LiAg (R$\bar{3}$m, rhombohedral) by r²SCAN → formation energy -0.12 eV per atom
LiThNSe (R$\bar{3}$m, rhombohedral) by PET-MAD-S 1.6 (machine-learned potential) → formation energy -1.93 eV per atom
HfTaS₃Se (P3m1, No. 156) by DFT-LDA → formation energy -1.31 eV per atom
ordered Cd$_{0.2}$Hg$_{0.4}$Zn$_{0.4}$S (I$\bar{4}$m2, tetragonal) by GGA-PBEsol → formation energy -0.52 eV per atom
MgCdSnS3 (P3m1) by r2SCAN-L → formation energy -0.88 eV per atom
Sr2Pd (Fm-3m) by N12 → formation energy -0.23 eV per atom
YScNi$_2$Al$_4$ (Amm2, orthorhombic) by MS2 (remark: doubtful: it includes the strain energy of another functional's geometry) → formation energy -0.63 eV per atom
Hf$_3$Rh$_2$Pt (P4/mmm, tetragonal) by SCAN (remark: doubtful: it includes the strain energy of another functional's geometry) → formation energy -1.03 eV per atom